Calculations on the reaction PH3(g) → PH2* + H* (dissociative adsorption) at the two atoms of the upper terrace's last dimer (bare Si and bare Si) on clean Si(001)-2×1 with rebonded SB steps (4.73 nm² cell) with RPBE//r2SCAN+rVV10 (remark: r2SCAN+rVV10 missed its lab check on barriers; a bare dimer is flat rather than buckled in some state; a structure isn't fully relaxed; other bonds change too; the steps were kept buckled, though a level form with spins is lower in some methods) yield an energy barrier of the reverse step of 1.68 eV.